gaseous Zr(vinyl)(NMe2)3
functional: PBE0-D3(BJ)
r(Zr-C) between the central atom and the ligand: 2.258 Å
r(Zr-N) between the central atom and the ligand: 2.032 Å
intrinsic atomic orbital partial charge on the central zirconium: 1.35 e
Bader charge of the central Zr atom: 2.34 e